Task: estimate the GGA-PBEsol result for monoclinic ZrO2 [P21/c] (+2.25% shear strain between [100] and [010]) (remark: doubtful).
Answer: hole mass (harmonic mean over directions) 2.768 m_e

Task: estimate the DFT-LDA result for gamma-indium(II) selenide [R3m] (-1.2% biaxial strain in the (10-10) plane).
Answer: calculated smallest direct gap 0.238 eV
Measurements on unstrained InSe (rhombohedral, R3m) find a smallest direct gap of 1.35 eV.

Q: What does GGA-PBEsol give for wurtzite-derived zinc silicon nitride (+3.6% shear strain between [100] and [010])?
A: The calculated smallest direct gap is 3.538 eV.

Q: What does r²SCAN give for As2LiNi2 [I4/mmm]?
A: The density is 6.021 g/cm³, the mean distance to the nearest neighbour is 2.457 Å, the lattice constant a is 3.905 Å, the lattice constant c is 9.915 Å and the mean distance from the Li site to its 16 nearest neighbours is 3.090 Å.

Q: What does PET-OMat-S (machine-learned potential) give for Co7AuIn4 [P-6m2]?
A: The elastic constant C11 is 136.3 GPa, the elastic constant C12 is 176.8 GPa, the elastic constant C13 is 41.43 GPa, the elastic constant C33 is 214.6 GPa and the elastic constant C44 is 8.56 GPa.

Task: estimate the r²SCAN result for In4Ga2AlP7 [R3m] (-0.5% uniaxial strain along [1-100]).
Answer: mean transverse strain 0.132 %

Q: What does HSE12s give for YPS (Y2Si2O7) [Fd-3m] (+1% uniaxial strain along [110])?
A: The calculated band gap is 7.01 eV.

Q: What does r²SCAN give for GeHfO8Zn4 [C2/m]?
A: The formation energy is -2.13 eV per atom.

Q: What does MN12-SX give for AgCu [P4/mmm] (+2% uniaxial strain along [100])?
A: The calculated band gap is 0.00 eV.

Task: estimate the r²SCAN result for GaMnNi [P6_3/mmc].
Answer: density of states within about 0.2 eV of the Fermi level 0.392 states/eV per atom, spin polarisation near the Fermi level -3.87 % and largest spin moment on one atom 3.838 μB

Q: What does HSE give for Co3GeTi2 [P6_3/mmc] (on the lattice of Hf2Co3Ge)?
A: The calculated band gap is 0.00 eV.

Q: What does HSE give for AsCdP [C2] (on the lattice of CdSbP)?
A: The calculated smallest direct gap is 1.525 eV.

Q: What does HSE give for AsGaIn2P2 [Cm]?
A: The calculated band gap is 1.23 eV.

Task: estimate the GGA-PBEsol result for Al3O7P [R3m].
Answer: elastic Debye temperature 792.1 K

Task: estimate the DFT-LDA result for KAlSnPbO6 [R3].
Answer: calculated band gap 0.38 eV

Task: estimate the PBEsol+D3(BJ) result for AgZn5 [F-43m] (remark: doubtful: it includes the strain energy of another functional's geometry).
Answer: energy relative to the P-62m structure 83.82 meV/atom